Calculated properties

formula  system  theory  remark  result
Si4O5N2 in the amorphous state  reaction Si-O + NH3 → Si-NH2 + H-O of one molecule with one Si-O bond, one 1.67 Å bond screened for low saddle-point and product energies, nearest neighbours 3 O plus 1 N for the attacked Si and 2 Si for the leaving O, whose bond angle is 91°  r2SCAN+rVV10  barely checked against measurements; a learned potential made the glass; probably about 0.2 eV too low, to judge by coupled cluster on molecules; the highest of 2 saddles  TS energy (relative to the isolated molecule and bare glass) 0.31 eV
a-SiO2 with a surface OH coverage of 4.1 per nm²  reaction O-H* + MoCp2H2 → O-MoH(C5H5)2* + H2 (MoCp2H2 = bis(cyclopentadienyl)dihydridomolybdenum), surface cell area 1.45 nm²  HSE06-D3(BJ)//r2SCAN+rVV10  r2SCAN+rVV10 missed its lab check on barriers; a higher saddle may lie on the way; one patch of a glass that a learned potential made; the reference surface relaxed to a lower form; the slab has a lower form; the surface rearranged as it relaxed  transition-state energy relative to the separated reactants 0.25 eV
InGaZnO4 in the amorphous state  reaction Ga-O + H2 → Ga-H + H-O of one molecule with one Ga-O bond, at one 2.11 Å bond picked as typical, with the attacked Ga bonded to 5 O, and the leaving O to 1 Zn, 2 In and 1 Ga at angles of 98°, 110° and 139° to the bond  r2SCAN+rVV10  barely checked against measurements; a learned potential made the glass; other bonds change too; probably about 0.2 eV too low, to judge by coupled cluster on molecules; the search is unsure in glasses with a metal; reducing the cations instead may be far more favourable  TS energy (relative to the isolated molecule and bare glass) 2.18 eV; activation barrier ΔE‡ referenced to the molecule's most stable precursor state at the bond 1.85 eV
a-HfO2 with a surface OH coverage of 6.7 per nm²  reaction HfCl4 → HfCl3* + Cl* at a full inhibitor layer of (dimethylamino)trimethylsilane (bound by SiMe3(NMe2) + H* → SiC3H9* + C2H7N; 2.5 per nm²), less one molecule per cell,, surface cell area 1.19 nm²  ωB97M-V//r2SCAN+rVV10  not checked against measurements; an unconfirmed saddle; one patch of a glass that a learned potential made  transition-state energy relative to the separated reactants -1.71 eV; activation barrier from the adsorbed state 0.90 eV; inhibitor-induced shift in transition-state energy (inhibited minus uninhibited surface, each at its best site) 0.84 eV
hydroxylated (-111) surface of monoclinic ZrO2, with 4.5 bridging OH groups per nm²  reaction [C2H3O2]* + Zr(NMe2)4 → NMe2* + [C2H3O2]Zr(NMe2)3* (Zr(NMe2)4 = tetrakis(dimethylamido)zirconium) at a full inhibitor layer of acetic acid (bound by AcOH + OH* → C2H3O2* + H2O; 4.5 per nm²), less one molecule per cell,, surface cell area 1.33 nm²  r2SCAN+rVV10  not checked against measurements; from a constrained structure, not a true saddle; the constraint may raise the top  transition-state energy relative to the separated reactants 0.04 eV; activation barrier from the adsorbed state 1.17 eV
Hf2Si2O5N2 in the amorphous state  reaction Hf-N + NH3 → Hf-NH2 + H-N of one molecule with one Hf-N bond, lowest located in a site search for this bond type  r2SCAN+rVV10  barely checked against measurements; a learned potential made the glass; probably about 0.2 eV too low, to judge by coupled cluster on molecules; the search is unsure in glasses with a metal; the attacked bond doesn't fully break; a higher saddle may lie on the way  TS energy (relative to the isolated molecule and bare glass) -0.31 eV
clean molybdenum (110) surface  reaction MoCl5 → MoCl5* (between the inhibitors) at a full inhibitor layer of butanethiol (bound by BuSH → C4H9S* + ½ H2; 5.9 per nm²), less one molecule per cell,, surface cell area 1.54 nm²  optB88-vdW//r2SCAN+rVV10  not checked against measurements; the inhibitors move aside, over an unknown barrier; the top may be a constrained point on the way into the layer  transition-state energy relative to the separated reactants -1.34 eV
a-Ta2O5 with a surface OH coverage of 4.7 per nm²  reaction O-[C3H9Si]* + MoO2Cl2 → O-MoOCl2(O[C3H9Si])* at a full inhibitor layer of (dimethylamino)trimethylsilane (bound by SiMe3(NMe2) + H* → SiC3H9* + C2H7N; 3.9 per nm²), surface cell area 1.27 nm²  r2SCAN+rVV10  not checked against measurements; one patch of a glass that a learned potential made; the slab has a lower form  transition-state energy relative to the separated reactants 1.87 eV; activation barrier from the adsorbed state 2.27 eV; reaction energy from the separated reactants to the adsorbed products 0.31 eV
bare TiN(100)  reaction Hf(NMe2)4 → C8H23HfN4* + H* (by C-H scission, on the surface's metal atoms; Hf(NMe2)4 = tetrakis(dimethylamido)hafnium) at a full inhibitor layer of butylphosphonic acid (bound by BuPO3H2 → PC4H10O3* + ½ H2; 5.6 per nm²), less one molecule per cell,, 1.78 nm² cell  rev-vdW-DF2//r2SCAN+rVV10  not checked against measurements; from a constrained structure, not a true saddle  transition-state energy relative to the separated reactants 3.52 eV; activation barrier from the adsorbed state 4.03 eV; inhibitor-induced shift in transition-state energy (inhibited minus uninhibited surface, each at its best site) 5.02 eV
clean ruthenium (0001) surface  reaction [C4H9S]* + HfCp(OMe)3 → OMe* + [C4H9S]Hf(C5H5)(OMe)2 (HfCp(OMe)3 = (cyclopentadienyl)trimethoxohafnium) at a full inhibitor layer of butanethiol (bound by BuSH → C4H9S* + ½ H2; 5.7 per nm²), surface cell area 1.57 nm²  r2SCAN+rVV10  not checked against measurements; from a constrained structure, not a true saddle  transition-state energy relative to the separated reactants 5.74 eV; activation barrier from the adsorbed state 6.29 eV
Zr2Al2O7 in the amorphous state  reaction Al-O + H2O → Al-OH + H-O of one molecule with one Al-O bond, for a representative 1.82 Å bond between the Al under attack (bound to 5 O) and the leaving-group O (bound to 1 Al and 2 Zr, at 108° and 136° to the bond)  rev-vdW-DF2 on r2SCAN+rVV10 geometries  barely checked against measurements; a learned potential made the glass; other bonds change too; probably about 0.2 eV too low, to judge by coupled cluster on molecules; the search is unsure in glasses with a metal; the attacked bond doesn't fully break; a higher saddle may lie on the way  TS energy (relative to the isolated molecule and bare glass) 1.47 eV
Si32P4O74 model of phosphosilicate glass with one phosphorus atom per eight silicon atoms  reaction P=O + NH3 → P(NH2)-OH of one molecule with one P=O bond, for a typical P=O bond of 1.46 Å, d(P–O) = 1.46, 1.55, 1.57, 1.58 Å at the attacked P, doubly bonded O coordinated to 1 P  r2SCAN on r2SCAN+rVV10 geometries  barely checked against measurements; the glass is a bond-switching model; probably about 0.2 eV too low, to judge by coupled cluster on molecules  TS energy (relative to the isolated molecule and bare glass) 1.78 eV